Computed values

cubic GaSn₃ [Fm3̄m]; TPSS (remark: doubtful); electronic density of states near the Fermi level (within about 0.2 eV) 0.562 states/eV per atom; mean carrier speed at the Fermi energy 11.27 10⁵ m/s
Pr2PdO4 [I4/mmm], on the lattice of Pr2CuO4; DFT (PBEsol); electronic density of states near the Fermi level (within about 0.2 eV) 1.936 states/eV per atom; spin polarisation in the vicinity of the Fermi level 95.27 %; highest spin moment of any atom 1.696 Bohr magnetons